First-principles data

formula	symmetry	theory	result
TaLu3O7	No. 20	HSE06	calculated lowest direct bandgap 5.30 eV; calculated E_gap with SO coupling 5.07 eV; mass per unit volume 9.61 g/cm3; energy above the convex hull of competing phases 11 meV/atom
Y4CoSe3	P2/c	r²SCAN	calculated lowest direct bandgap 0.37 eV
BiTeO3I	No. 14	HSE06	calculated lowest direct bandgap 3.38 eV
Zr2Ra3O7	No. 139	HSE06	calculated lowest direct bandgap 4.81 eV; calculated E_gap with SO coupling 4.64 eV